crystal, space group, method, remark, computed absorption onset relative to the band gap [eV], "E_onset (direct absorption, α = 10/μm) [eV]", α_direct at λ = 589 nm [per μm], "ideal solar cell efficiency η (thickness L = 0.5 μm, direct absorption) [%]"
Zn₃CdO₄, "P3m1, No. 156", r²SCAN shifted to the HSE06 gap, -, 0.01, 2.42, 7.4, 28.2
ErHo₅N₆, "C2/m, No. 12", r²SCAN shifted to the HSE06 gap, 4f levels left out, 0.47, 1.45, 21, 18.8
TlSrTeBr, R3m, r²SCAN+rVV10 shifted to the HSE06 gap, -, 0.25, 3.44, 0.00, 5.7
Ti₃Mn₅Ca₅Sr₃O₂₄, "P1, No. 1", r²SCAN+U shifted to the HSE06 gap, -, 0.19, 2.83, 0.00, 12.3